Computed values

r²SCAN predicts that Zn at the Ir(111)/TaN(0001) coincidence interface with Ta-terminated WC-type TaN (solute coverage 1 atom per 1.02 nm², 16:13 coincidence cell, 13.9° rotation, TaN strained 2.7% and 2.7%) (remark: this method missed its lab check; an idealized interface, with no sites tried inside the TaN; the host has moments that may be an artifact; the conductor would break within itself first) has a Rice-Wang change in the work of separation per solute atom (negative if embrittling) (solute on the TaN fracture surface) of -0.29 eV and a change in the work of separation per area (solute on the TaN fracture surface) of -0.05 J/m².

LAK on r2SCAN geometries predicts that an In atom (neighbours O at 2.12, 2.23, 2.24, 2.25, 2.45 and 2.52 Å; H at 1.91 Å; nearest metal In at 3.22 Å; 1.91 Å from the defect) at interstitial H (charge -1; as H on metal; nearest metals In at 1.9 Å, In at 2.0 Å, In at 2.8 Å, In at 3.3 Å and In at 3.6 Å) in amorphous In2O3 (remark: such values missed their lab check, which had only other elements; a learned potential made the glass; usually not the lowest form at this charge) has a quadrupole coupling C_Q of ¹¹⁵In of 185 MHz and a field-gradient asymmetry η of 0.74.

rev-vdW-DF2 gives an atomic H adsorbate on the Si termination of NiSi2(111) after preadsorption of I to an areal density of 6.9 atoms/nm² (surface cell area 1.15 nm²) a shortest bond from adsorbate H to surface Si of 1.50 Å.

r²SCAN gives C migration by the interstitial mechanism in TiSi2 [Cmcm] (at the highest saddle for diffusion within the (010) plane, C next to 3 Si and 1 Ti) a Bader charge of C of -2.47 e and a Bader volume of C of 13.2 Å³.

harmonic transition-state theory on optB88-vdW//rev-vdW-DF2 predicts that the reaction Al(CH3CH(CH2)CH3)(Me-amd)* → Al(Me-amd)* + CH3CH(CH2)CH3* on Al/Cu-terminated η2-CuAl(001) (axes b < c < a) (Me-amd: N,N'-dimethylacetamidinate) (remark: the same calculation in rev-vdW-DF2 missed its lab check on barriers; a much lower path may exist) has a log10 of the forward rate constant in s⁻¹ (200 °C) of -1.8, a log10 of the forward rate constant in s⁻¹ (300 °C) of 1.5, a log10 of the forward rate constant in s⁻¹ (400 °C) of 3.7 and a log10 of the backward rate constant in s⁻¹ (300 °C, per site at unit coverages) of 6.1.

HSE06 on r2SCAN geometries predicts that a Ga atom (bonded to 4 O; to 5 O without the defect; 2.20 Å from the defect) at an O vacancy (charge +2; the missing O was bonded to 4 Ga; nearest metals Ga at 2.2 Å, Ga at 2.3 Å, Ga at 3.1 Å, Ga at 3.1 Å and Ga at 3.1 Å) in a-In-Ga-O (cation ratio In:Ga = 1:5) (remark: such values missed their lab check; a learned potential made the glass; includes a lasting rearrangement of the glass) has a quadrupole coupling C_Q of ⁷¹Ga of 10.5 MHz.

r²SCAN gives a vacancy on the O sublattice (V_O) in tetragonal rutile SnO2 (spin magnetic moments of 0 and 1 μB in charge states +2 and +1, respectively) (remark: from an extrapolated curve; such barriers missed their lab check, and real ones can be far lower) a classical capture barrier from the configuration-coordinate curves (electron capture at charge +2) of 0.04 eV, a Marcus capture barrier (electron capture at charge +2) of 0.05 eV and a Marcus capture barrier (hole capture at charge +1) of 0.14 eV.

RPBE//r2SCAN+rVV10 gives the ligand transfer F* + SiCl2(CH3)2 → Cl* + SiFCl(CH3)2, which hands Cl to a top Ga atom (originally bonded to 5 F) on amorphous GaF3 (1.39 nm² cell) (remark: r2SCAN+rVV10 missed its lab check on barriers; a more strongly bound state lies off this path; one site of one small amorphous model) an overall barrier (largest rise from any state to a later one, desorption included) of 0.60 eV.